{"compound": "rock-salt HfN", "space_group": "Fm-3m", "system": "at 6 GPa", "method": "GGA-PBEsol", "remark": "without LO-TO splitting", "top zone-centre optical mode [cm⁻¹]": 523}
{"compound": "SiH", "space_group": "P3̄m1, trigonal", "system": "-3% biaxial strain in (0001), no Poisson relaxation", "method": "DFT-LDA", "remark": "without LO-TO splitting", "top zone-centre optical mode [cm⁻¹]": 2134}
{"compound": "ordered CuGa₀.₅Al₀.₅O₂", "space_group": "P2/m, monoclinic", "method": "GGA-PBE", "remark": "without LO-TO splitting", "top zone-centre optical mode [cm⁻¹]": 703}
{"compound": "PbBr₂", "space_group": "P4₂/mnm, tetragonal", "method": "AM05", "remark": "without LO-TO splitting", "top zone-centre optical mode [cm⁻¹]": 145}